Simulation summary

crystal & system & functional & remark & In 1s XPS binding energy shift (initial-state approximation) referenced to the mean of all In sites in the defect-free film [eV] & initial-state ΔBE(In 1s) vs. the same atom without the defect [eV] \\
\hline
InGaZnO4 quenched into the amorphous state at 3 K ps⁻¹ & In atom (bonded to 4 O and 1 H; to 6 O without the defect; 1.80 Å from the defect) at interstitial H (charge -1; as H on metal; nearest metals Zn at 1.7 Å, In at 1.8 Å, In at 2.8 Å, Ga at 3.3 Å and Zn at 3.5 Å) & DFT (r2SCAN) & not checked against measurements; a learned potential made the glass; usually not the lowest form at this charge; without the cell's charged background, about 0.2 eV higher per unit of positive charge; with the core hole its sign may differ & 0.43 & -0.11 \\